Calculated properties

Crystal, Symmetry, System, Theory, Remark, Result
Y2O2Se, No. 139, -, WC, doubtful: it includes the strain energy of another functional's geometry, formation energy -3.2 eV/atom
V4CN3, No. 221, on the lattice of Ti4CN3, DFT (PBE), -, mean distance to the nearest neighbour 2.134 Å; mean distance from the V site to its 6 nearest neighbours 2.134 Å
Ba3Fe4As4, No. 47, -, DFT (PBE), -, formation energy -0.3 eV/atom
In, C2/m, -, DFT (PBEsol), -, mean distance from the In site to its 6 nearest neighbours 3.129 Å